Computed values

## bare W(110) vs. amorphous Si$_{3}$N$_{4}$ (4.3 nm⁻² NH$_{2}$, 4.3 nm⁻² NH), initial uptake of MoCl5 after the inhibitor pyrrole (100 Pa; a layer with a one-molecule gap in each cell wherever it stays), precursor at 10 Pa
transition-state theory on r2SCAN+rVV10 (no better than guessing on published processes) results
remark: this method missed its lab check on sticking probabilities; first steps on ideal surfaces, not a film's selectivity; one patch of a glass that a learned potential made; the slab has a lower form; this approach missed its lab check on selectivity; uptake on Si3N4 is rough; uptake on W(110) is rough
log10 of the uptake rate on W(110) over that on Si3N4 (250 °C): 0.0
log10 of the uptake rate on W(110) over that on Si3N4 (400 °C): 0.1
log10 of the uptake rate on W(110) over that on Si3N4 (550 °C): 0.5